Calculations on a 6-atom W cluster on Rh(111) (unreacted with the surface) with r2SCAN+rVV10 (remark: this method missed its lab check; a larger cell may hold a lower, longer shape; the program warned about an electronic state; the slab's magnetism may be an artefact) yield an energy of the heaped or upright form less the flat-lying form of 0.59 eV. With DFT (r2SCAN), we obtain for the F-43m SiGe host with boron incorporated at 1.56% of the germanium lattice positions (3.7×10²⁰ cm⁻³) (long-range-ordered alloy, regularly spaced neutral dopants, constrained to the pristine r2SCAN cell) (remark: the same calculation in HSE06 missed its lab check) a change from spin-orbit coupling in the optical effective mass (undoped host with as many holes in rigid bands) of 14 %. Calculations on the recoil ejection of Ti from the surface of initially bare TiN(100), then modified (N replaced by O: 8.4 per nm²) (kick along the outward normal to the Ti atom, which has 2 Ti-N and 3 Ti-O bonds to the surface and lies 0.36 Å below the highest atom, 0.71 nm² cell at 0 K) with DFT (r2SCAN) (remark: not checked against measurements; the free atom's calculated spin isn't the real one's) yield a frozen-atom removal energy (to take neutral Ti far away with every atom frozen) of 6.93 eV. Calculations on the band of the rock of CH3 bonded to Si (mixed with the bend of OH bonded to two Al; the higher in wavenumber of 2 such; 4 modes per cell) at the reacting site after the step O-H* + SiMe2(NMe2)2 → O-SiMe2(NMe2)* + HNMe2 on hydroxylated α-Al2O3(0001), with 15.3 bridging OH per nm² (1.4 nm² cell) with r2SCAN+rVV10 (remark: the product may have lower forms) yield a share of the named motion in the band of 63 %. With DFT (PBEsol), we obtain for the band of the antisymmetric Si-C stretch of CH3 bonded to Si (mixed with the rock of CH3 bonded to Si; skeletal bend at Si bonded to two C, N and O; one mode per cell) at the reacting site after the step O-H* + SiMe3(NMe2) → O-SiMe2(NMe2)* + CH4 on amorphous SiO2 slab bearing 4.1 OH per square nanometer of surface (supercell cross-section 1.5 nm²) (remark: not checked against measurements; one small patch, and a learned potential made the glass; the product may have lower forms; rough, from few k-points) an infrared intensity (per cell, summed over both in-plane directions) of 170 km/mol. With DFT (r2SCAN), we obtain for a Ga atom (neighbours O at 1.81, 1.82 and 1.85 Å; nearest metal Ga at 3.12 Å; 1.74 Å from the defect) with the most spin in its sphere at an O vacancy (charge +1; the missing O was bonded to 2 Ga and 2 Zn; nearest metals Ga at 1.7 Å, Ga at 1.9 Å, Zn at 2.5 Å, Zn at 3.3 Å and Zn at 3.7 Å) in amorphous InGaZnO4 of low density (5.24 g/cm³) (remark: a learned potential made the glass; this form is never the stable one in HSE06) a net s spin on the atom (in its PAW sphere) of 0.054 electrons, a net p spin on the atom (in its PAW sphere) of 0.080 electrons and a net d spin on the atom (in its PAW sphere) of 0.013 electrons. Calculations on one Ne atom in phosphosilicate glass with one P to eight Si (modelled as Si32P4O74) (at one cell's bottleneck, in a ring of 9 Si, 1 P and 10 O atoms, centred 2.21 Å from the nearest atom of the undisturbed glass, closest contact Ne to O 2.49 Å) with PBE0-D3(BJ) on r2SCAN+rVV10 geometries (remark: not checked against measurements; the glass is a bond-switching model) yield a barrier to permeation (highest point of the easiest path through the glass, relative to the free gas) of 0.40 eV and a barrier to diffusion (highest point of the easiest path through the glass, relative to the lowest site) of 0.49 eV. With DFT (r2SCAN), we obtain for S on Ta's site in theta-TaN in P-6m2 (remark: not checked against measurements) a lowest principal value of the elastic dipole (positive if it expands the crystal) of 3.2 eV, a middle principal value of the elastic dipole (positive if it expands the crystal) of 5.8 eV and a highest principal value of the elastic dipole (positive if it expands the crystal) of 5.8 eV. With rev-vdW-DF2, we obtain for the band of the Al-N stretch of NH2 bonded to Al (mixed with the motion of the slab's own bonds; one mode per cell) on AlN(10-10), with one NH2 on each top Al and one H on each top N (0.9 nm² cell) a harmonic wavenumber of 746 cm-1. Calculations on La,Ta co-doped antipolar orthorhombic Pbca HfO2 with 6.25% La and 6.25% Ta on the cation sites (relaxed lattice parameters and positions (zero stress), one Hf28La2Ta2O64 SQS, no configurational averaging) with DFT-LDA (remark: not checked against measurements) yield a shortest edge of the pseudocubic cell of 4.989 Å, a middle edge of the pseudocubic cell of 5.036 Å and a longest edge of the pseudocubic cell of 5.194 Å. With rev-vdW-DF2, we obtain for Ni_6 on monolayer h-BN (best structure from the search, no reaction with the substrate) (remark: the same calculation in r2SCAN+rVV10 missed its lab check; the program warned about an electronic state; a cluster changed between flat and heaped in this method; the flat form isn't level) a binding energy per atom against free atoms (positive if bound) of 2.82 eV. With RPBE at r2SCAN's lattice, we obtain for Cl on O's site next to interstitial H in monoclinic ZrO2 in P21/c (charge +2, at a 3-fold site of O, C1 symmetry, local vibrational mode: the 2nd highest of 2, a bend or wag of H across its bond to O) a harmonic wavenumber of 868 cm-1. Calculations on a free pair of neutral neon and thallium atoms (most stable electronic state found, E = 0 for the dissociated atoms) with scalar-relativistic PBE0 (remark: not checked against measurements) yield an interaction energy (0.6 Å apart) of 698.0 eV, an interaction energy (0.7 Å apart) of 411.4 eV and an interaction energy (0.8 Å apart) of 253.7 eV. Calculations on one Ne atom in hydrogenated amorphous silicon, with 10% H (modelled as H12Si108) (at one cell's bottleneck, in a ring of 8 Si atoms, centred 2.29 Å from the nearest atom of the undisturbed glass, closest contact Ne to Si 2.47 Å) with PBE0-D3(BJ) on r2SCAN+rVV10 geometries (remark: not checked against measurements; a learned potential made the glass) yield a barrier to permeation (highest point of the easiest path through the glass, relative to the free gas) of 2.16 eV and a barrier to diffusion (highest point of the easiest path through the glass, relative to the lowest site) of 1.81 eV. With PBE0-D3(BJ)//ωB97X-D3(BJ), we obtain for the gas-phase dissociative electron attachment e⁻ + GeH3(SMe) → GeH2(SMe) + H⁻ (remark: not checked against measurements) a thermochemical threshold energy at 0 K of 2.69 eV. Calculations on the gas-phase reaction YCp2(iPr) → YCp2 + iPr with ωB97M(2)//PBE0-D3(BJ) (remark: not checked against measurements) yield a bond dissociation enthalpy at 298 K of 254.4 kJ/mol. With rev-vdW-DF2, we obtain for the surface reaction CHNH2* → NH2* + CH* on the Si termination of TiSi(210) indexed with b < c < a a C-N distance in the transition state (breaking bond) of 2.16 Å, a magnitude of the transition state's imaginary frequency (rigid slab) of 329 cm-1, a net Bader charge on the adsorbate in the transition state of -1.41 e and a zero-point correction to the forward barrier of -0.11 eV. With r2SCAN+rVV10, we obtain for one ruthenium atom on free-standing monolayer 1H-MoS2 with one molybdenum vacancy (remark: not checked against measurements; a trap on the path costs more to leave; leaving the opening costs more) a barrier to pass through the sheet from where it lands of 0.19 eV. Calculations on the reaction CH2C(CH2)C(CH)CH* → CH2C(CH2)CCH* + CH* on Ru/Si-terminated CsCl-type RuSi(110) with RPBE//rev-vdW-DF2 (remark: not checked against measurements; the surface itself rearranges) yield a reaction energy (each species adsorbed separately) of 0.69 eV. With rev-vdW-DF2//r2SCAN+rVV10, we obtain for the reaction Hf(MeCp)2Me(OMe) → Hf(MeCp)2(OMe)* + Me* (Hf(MeCp)2Me(OMe) = methoxo(methyl)bis(methylcyclopentadienyl)hafnium) at a full inhibitor layer of acetylacetone (enol) (bound by Hacac → C5H7O2* + ½ H2; 2.7 per nm²), less one molecule per cell, on clean (110) facet of W (simulation cell cross-section 1.48 nm²) (remark: not checked against measurements) a reaction energy (from the separated reactants to the adsorbed products) of -0.13 eV. With a mean-field microkinetic model on rev-vdW-DF2 (worse than guessing on published processes), we obtain for thermal atomic layer deposition of TiAl on the Al-terminated (110) surface of γ-TiAl with a Ti(CH3)Cl3/Al(CH3)2Cl/H2 pulse sequence (doses: 10 Pa for 2 s then 100 Pa for 10 s then 100 Pa for 10 s, with 5 s purges) (remark: this model missed its lab check; growth from the precursor alone may be false; the model has no sink for the precursor's carbon, so any that stays limits growth; saturation is unsure, as dense layers rebuild the surface; no growth of TiAl, with solid C favoured; that may be false, as this functional puts deposition too far uphill; the precursor alone deposits more if its residues can form a compound) a net Al growth per cycle (400 °C) of 0.00 atoms/nm² and a net Ti growth per cycle (400 °C) of 0.00 atoms/nm². Calculations on the third transition state in the aqueous oxidation of the Ge-Si bond of Ge(OSiH3)2(SiH3)-SiH3 (a cluster model of SiGe under its native oxide) by HO2⁻ (3 further explicit waters, etchant at 1 mol/L, multistep oxidation; at this point: Ge-O forms, O-O breaks and H transfer) with ωB97M-V/SMD//B3LYP-D4 yield a Ge-Si Wiberg bond order (bond to the leaving group) of 0.24, an intrinsic atomic orbital charge on the central Ge of 0.59 e, an intrinsic atomic orbital charge on the leaving Si of 0.90 e and a Ge-O Wiberg bond order (forming bond) of 0.16. Calculations on gaseous [MnI2]2 with PBE0-D3(BJ) (remark: a ground state's spin is unsure) yield a dipole moment of 0.00 D, a HOMO energy of -7.33 eV, a calculated HOMO-LUMO gap of 4.84 eV, a zero-point energy of 8.6 kJ/mol, a standard entropy at 298 K of 482 J/(mol K) and a harmonic wavenumber of the strongest infrared band of 278 cm-1. Calculations on the gas-phase reaction WF4 + SiH4 → WHF3 + SiH3F with ωB97M-V//PBE0-D3(BJ) (remark: not checked against measurements; spin-contaminated; the products need a change of spin; oxidative addition wasn't searched) yield an activation enthalpy at 298 K (one step, from separated reactants) of 53.0 kJ/mol, a Gibbs energy of activation at 298 K and 1 bar (one step, from separated reactants) of 94 kJ/mol, a Gibbs energy of activation at 500 K and 1 bar (one step, from separated reactants) of 123 kJ/mol and a Gibbs energy of activation at 700 K and 1 bar (one step, from separated reactants) of 152 kJ/mol. Calculations on a complex of a substitutional Ti impurity at the Hf site and the H interstitial (Ti_Hf–H_i) in monoclinic HfO2 in P21/c (charge +1, C1 symmetry, local vibrational mode: the highest of 2, mainly a stretch of O-H) with RPBE at r2SCAN's lattice yield a harmonic wavenumber of 3475 cm-1. With HSE06 ΔSCF on r2SCAN geometries, we obtain for an O atom (neighbours Ga at 1.88 Å (which has 4 O), Zn at 2.03 Å (4 O), Zn at 2.04 Å (4 O), Zn at 2.08 Å (3 O); 2.91 Å from the defect) at interstitial H (charge -1; as H on metal; nearest metals Zn at 1.7 Å, Zn at 1.7 Å, Zn at 2.9 Å, Ga at 3.0 Å and Zn at 3.3 Å) in amorphous In-Ga-Zn oxide (In:Ga:Zn = 1:3:6) (remark: not checked against measurements; a learned potential made the glass; usually not the lowest form at this charge; includes a lasting rearrangement of the glass; without the cell's charged background, about 0.2 eV higher per unit of positive charge) a core-level O 1s binding-energy shift (relative to its element's mean in the defect-free film) of 0.78 eV. Calculations on the first transition state in the aqueous cleavage of the Si-C bond of Si(OH)3-CH3 (a cluster model of a low-k organosilicate) by HF2⁻ (3 further explicit waters, etchant at 1 mol/L, associative path; at this point: Si-F forms) with B3LYP-D4/C-PCM yield a Si-C distance (bond to the leaving group) of 1.857 Å, a magnitude of the imaginary frequency of 175 cm-1, a Si-F distance (forming bond) of 2.267 Å and an angle between the forming bond and the bond to the leaving group of 83 degrees. With PBEsol on HSE06 geometries, we obtain for a vacancy of N in wurtzite GaN in P63mc (charge 0, spin 1/2, about Cs symmetry, nucleus: Ga with 4 N at 1.94 to 1.96 Å, 6.05 Å from the atom with the most spin, mean of 2 alike) a quadrupole coupling eQVzz/h of ⁶⁹Ga of 2.92 MHz and a net spin on the atom (in its Voronoi cell) of 0.006 electrons. With r2SCAN+rVV10, we obtain for a free-standing (111) film of 4 cation layers cut from polar orthorhombic (Pca21) Hf0.5Zr0.5O2 (polar axis c, Hf and Zr in alternate planes, bare) (remark: the same calculation in HSE06 missed its lab check; the k-mesh can miss a band edge) an ionisation energy (from the bulk band edge, polarization's positive face) of 6.55 eV and an ionisation energy (from the bulk band edge, polarization's negative face) of 8.05 eV. Calculations on the gas-phase reaction SeH(NMe2) → SeH + NMe2 with r2SCAN-D4//PBE0-D3(BJ) (remark: not checked against measurements) yield a bond dissociation enthalpy at 298 K of 182.0 kJ/mol. With TASK on r2SCAN+rVV10 geometries, we obtain for the short-circuited Ru(0001)/Pca2_1-Hf0.5Zr0.5O2(111)/Ru(0001) heterostructure (6 cation planes thick, ordered alloy, hcp Ru strained to fit the film, abrupt single-domain model, polarization counted from cubic fluorite, with 1/4 O removed for each outermost cation at its top interface, polarized away from the top interface) (remark: the same calculation in HSE06 missed its lab check) an electron barrier (interface that the polarization points away from) of 2.02 eV, an electron barrier (interface that the polarization points toward) of 2.41 eV, a hole barrier (interface that the polarization points away from) of 3.29 eV and a hole barrier (interface that the polarization points toward) of 2.90 eV. Calculations on vacancy-assisted Ti migration in cubic RuAl in Pm-3m (Al sublattice, paired with V_Al, rich limits at the elemental references or the onset of spontaneous vacancy formation, other compounds not considered) with optB86b-vdW on r2SCAN geometries (remark: the same calculation in r2SCAN missed its lab check; the vacancy wasn't relaxed in its final electronic state; diffusion in real samples may be far faster) yield an activation energy of diffusion with equilibrium vacancies (Ru-rich) of 5.71 eV and an activation energy of diffusion with equilibrium vacancies (Al-rich) of 6.97 eV.